1. MgN6 (No. 70): PBEsol (remark: doubtful: it relaxed to a cell whose proportions differ from the given one's by over 8%) hole eff. mass (directional harmonic avg.) 3.639 mₑ, G_VRH 6.50 GPa, Young's modulus E in the Hill approximation 16.12 GPa, highest Gamma-point phonon wavenumber of the calculated cell 2330 cm⁻¹, Poisson's ratio from the Hill-averaged bulk and shear moduli 0.239, vL (polycrystal) 3.605 km/s
2. Zr3CoRh2Cu3Si6 (F222): r2SCAN V/N 14 Å³/atom
3. AlNiZr (No. 189): r2SCAN density of states N(E) averaged over approximately EF ± 0.4 eV 0.509 states/eV per atom
4. (001) MoNb2 surface (No. 139), 14.6-Å-thick slab: HSE06 electron work function 3.8 eV
5. (110) La3Ni2Si3 surface (No. 63), 7.6-Å-thick slab: N12 electron work function 2.7 eV
6. HfZrNbN2 (R3m): PBEsol ΔHf -1.5 eV/atom
7. As2BaCuLi (No. 129): HSE03 V/N 21 Å³/atom
8. PdPt5NiSn (Pmmm): SevenNet-0 (machine-learned potential) G_VRH 43.93 GPa, Young's modulus E in the Hill approximation 122.9 GPa, highest Gamma-point phonon wavenumber of the calculated cell 157.0 cm⁻¹, Poisson's ratio from the Hill-averaged bulk and shear moduli 0.399, vL (polycrystal) 3.956 km/s, speed of sound (shear waves, polycrystal) 1.622 km/s
9. SnSi6C (Cm), (010) surface, 3.6 Å film: TPSS calculated direct band gap 0.736 eV
10. Br3NbTe (No. 13): HISS calculated widest DOS gap near the Fermi level EF 1.964 eV, calculated HOMO-LUMO gap 1.964 eV
11. InSiTe3 (No. 162), Fe(In) center, 1-in-6 replacement: LDA+SOC (remark: doubtful: the moment doesn't fit the electron count, so bands are partly filled on this k-mesh) calculated HOMO-LUMO gap 0.000 eV
12. Ge3Y5 (No. 193), Zr(Y) center (8-fold site), 1-in-20 replacement: PET-OMAD-S (machine-learned potential) substitution energy E_sub 0.3 eV